First-principles data

With CAM-B3LYP, we obtain for Mg2AgGaTe3Se in Cc (remark: doubtful: it includes the strain energy of another functional's geometry) an energy difference ΔE with respect to the Cm arrangement having 67% dissimilar-atom pairs of 24.21 meV atom⁻¹.
With r2SCAN, we obtain for Cs3PSeS2 in Cm (Cm order with 33% unlike pairs) an energy difference ΔE with respect to the Cm arrangement having 67% dissimilar-atom pairs of 0.652 meV atom⁻¹.
Calculations on MgHgZn2TeSe3 in Cm (ordered, space group Cm, 50% unlike pairs) with PET-OMAD-S+D3(BJ) (machine-learned potential) yield an energy difference ΔE with respect to the Cm arrangement having 67% dissimilar-atom pairs of -6.480 meV atom⁻¹.
With HSEsol, we obtain for MgCu2SiSSe3 in Cm (Cm order with 50% unlike pairs) (remark: doubtful: it includes the strain energy of another functional's geometry) an energy difference ΔE with respect to the Cm arrangement having 67% dissimilar-atom pairs of 24.02 meV atom⁻¹.
With HSE06, we obtain for Li2HgSiS3Se in P1 an energy difference ΔE with respect to the Cm arrangement having 67% dissimilar-atom pairs of 2.231 meV atom⁻¹.
Calculations on Fe3Co6Ni2Pd4 in P1 with r2SCAN (remark: doubtful: it includes the strain energy of another functional's geometry) yield an energy difference ΔE with respect to the Cm arrangement having 67% dissimilar-atom pairs of 2.470 meV atom⁻¹.
With M06-SX, we obtain for CuHg2GaSe3S in Cc (remark: doubtful: it includes the strain energy of another functional's geometry) an energy difference ΔE with respect to the Cm arrangement having 67% dissimilar-atom pairs of -6.012 meV atom⁻¹.
With PBEsol, we obtain for Cd2Zn3SeSTe3 in Cm (ordered, space group Cm, 56% unlike pairs) an energy difference ΔE with respect to the Cm arrangement having 67% dissimilar-atom pairs of 0.403 meV atom⁻¹.